First-principles data

According to r²SCAN, intermetallic ScZr2Zn5 (#139) has a formation energy of -0.3 eV atom⁻¹.

According to GGA-PBEsol, the magnesium aluminum niobium carbide MgAl2Nb6C3 (#8) (remark: doubtful: it relaxed to a cell whose proportions differ from the given one's by over 8%) has a formation energy of -0.5 eV atom⁻¹.

At the HISS level, a (110)-oriented surface of intermetallic MgPd5Ag4 (#123) (4.5 Å film) (remark: doubtful: it includes the strain energy of another functional's geometry) shows a γ_surf of 1.1 J m-2.

According to GGA-PBEsol, a sheet of W5S7Se3 has a theoretical widest band gap in the vicinity of the Fermi level of 1.857 eV and a theoretical HOMO-LUMO energy gap ΔEHL of 1.857 eV.

At the r2SCAN+D3(BJ)+SOC level, neutral Pt_{Se} (site 4 of 4) in hafnium platinum selenide Hf3PtSe8 (#164) (48-atom cell, from the pure elements) (remark: doubtful: it includes the strain energy of another functional's geometry) shows a defect formation enthalpy ΔHf of 2.1 eV.

At the AM05 level, Bi_{Pb} in lead aluminum niobium oxide Pb2AlNbO6 (#225) (1 in 8) (remark: doubtful: it includes the strain energy of another functional's geometry) shows a ΔE_sub of 1.8 eV.

According to r2SCAN+D3(BJ), a neutral Ca vacancy in CaSn2S5 (Pmmn) (32-atom cell) has an average outward displacement of the defect's nearest neighbors of -0.366 Å and a largest displacement of a host atom of 0.577 Å.

At the HSE level, the (100) surface of Hf4VN4 (I4/m) (13.8 Å film) shows a near-Fermi-level density of states (DOS, window half-width ≈ 0.2 eV) of 0.285 states/eV per atom.

According to PBEsol+D3, a film with its surfaces parallel to the (010) planes of intermetallic AuAg4Sn (about 9 Å thick (on the ordered crystal's own axes)) has a near-Fermi-level density of states (DOS, window half-width ≈ 0.2 eV) of 0.351 states/eV per atom.

At the HSE level, intermetallic Nb4W3 (#8) (remark: doubtful: it includes the strain energy of another functional's geometry) shows a formation energy of 0.0 eV atom⁻¹.

According to r2SCAN+D3(BJ), Ce_{Ta} (site 2 of 2) in 6R-tantalum(IV) sulfide (1 in 8) has a ΔE_sub of 0.2 eV.

At the r²SCAN level, the lithium rhenium iodide Li2ReI6 (#162) (remark: not the ground state) shows a magnetic moment per atom of 0.3 μ_B/atom.

According to GGA-PBEsol, Ru_{Co} (next to 1 Cu, 1 In and 6 Sb) in indium copper cobalt antimonide In3Cu2Co2Sb3 (#156) (1 in 6) has a near-Fermi-level density of states (DOS, window half-width ≈ 0.4 eV) of 0.469 states/eV per atom.

According to PET-OMAD-S (machine-learned potential), neutral V_{Au} in calcium gold arsenide CaAuAs (#186) (24-atom cell, from the pure elements) has a defect formation enthalpy ΔHf of 0.5 eV.

According to optB88-vdW, a (001)-oriented surface of sodium molybdenum fluoride NaMoF6 (#225) (12.5 Å film) has an electron work function of 5.5 eV.

At the r²SCAN level, the lanthanum ruthenium nitride La2RuN3 (#71) shows an a of 3.681 Å, a b lattice parameter of 3.796 Å and a c lattice constant of 13.24 Å.